Computed values

Formula; Symmetry; System; Functional; Result
Cd₂PbF₆; I4/mmm; ε_biax = +1.5% in the (001) plane; HSE06@PBE; calculated energy gap 3.92 eV
MoSiC₂; P3m1; -; GGA-PBEsol; average electron speed at the Fermi level 3.786 10⁵ m/s
BC2N; P2221; -; GW (G₀W₀@PBEsol); calculated smallest valence-to-conduction band gap at the same k-point 3.527 eV
NbTaAsP; Cm; +0.75% [010] uniaxial strain; GGA-PBEsol; mean atomic volume 16.3 Å³ per atom